Sr2AgGa (P21/m), neutral Sr vacancy (next to 4 Ag and 3 Ga), 32-atom cell, from the pure elements
functional: MACE-MPA-0 (machine-learned potential)
formation enthalpy: 1.7 eV

KMgCuS2 (P2/c), neutral vacant magnesium site, pure-element reservoirs, 40-atom supercell
functional: DFT (LDA)
remark: doubtful: it includes the strain energy of another functional's geometry
formation enthalpy: 4.8 eV

MgSc2Ru4Al (P4/mmm), neutral Sc-on-Mg antisite, 32-atom cell, from the pure elements
functional: r2SCAN+D3(BJ)-ATM
formation enthalpy: -1.7 eV

hexagonal promethium sesquioxide, neutral promethium self-interstitial, 30-atom supercell, O-rich conditions
functional: DFT-r2SCAN
formation enthalpy: 14.9 eV

TaNbWCo9 (Amm2), neutral W-on-Co antisite (next to 8 Co, 2 Nb, 1 Ta and 1 W), 24-atom cell, from the pure elements
functional: DFT-r2SCAN
formation enthalpy: 1.3 eV

LaRhPdSi2 (I-4m2), neutral silicon self-interstitial, pure-element reservoirs, 25-atom supercell
functional: PET-MAD-S 1.6 (machine-learned potential)
formation enthalpy: 2.5 eV

Ti12ZnGa3 (P4/mmm), neutral vacant titanium site (site 2 of 5), pure-element reservoirs, 32-atom supercell
functional: r2SCAN+SOC
formation enthalpy: 1.8 eV

Ca2RhAgN (P4/mmm), neutral vacant silver site, pure-element reservoirs, 30-atom supercell
functional: DFT-r2SCAN
formation enthalpy: 0.5 eV

MgLa2Sn8 (P4/mmm), neutral H interstitial, 33-atom cell, from the pure elements
functional: optB88-vdW
remark: doubtful: it includes the strain energy of another functional's geometry
formation enthalpy: 0.6 eV

HfVPd3Te10 (P1), neutral vacant tellurium site (site 7 of 10), pure-element reservoirs, 30-atom supercell
functional: DFT-PBEsol
formation enthalpy: 1.6 eV

TiMn12 (C2/m), neutral vacant manganese site (14-fold site), 26-atom supercell, Ti-rich conditions
functional: PET-OMat-S (machine-learned potential)
formation enthalpy: 2.5 eV

RbKAgP (Amm2), neutral vacant silver site, pure-element reservoirs, 32-atom supercell
functional: DFT-r2SCAN
formation enthalpy: 1.6 eV

Sr2Pd4Ge3Si (P-4m2), neutral Ge-on-Pd antisite (site 2 of 3), 30-atom cell, from the pure elements
functional: DFT-r2SCAN
formation enthalpy: 0.7 eV

RbCl2F (P4/mmm), neutral Li interstitial, 32-atom cell, from the pure elements
functional: DFT-PBEsol
formation enthalpy: -2.6 eV

Ti10Si7 (P-31m), neutral vacant titanium site (site 2 of 3), 34-atom supercell, Si-rich conditions
functional: MACE-MPA-0 (machine-learned potential)
formation enthalpy: 1.7 eV

ordered Mg2.5Zn0.5In (C2/m), neutral zinc on the magnesium site (next to 8 Mg and 4 Zn), pure-element reservoirs, 32-atom supercell
functional: MS-PBEl
remark: doubtful: it includes the strain energy of another functional's geometry
formation enthalpy: -0.2 eV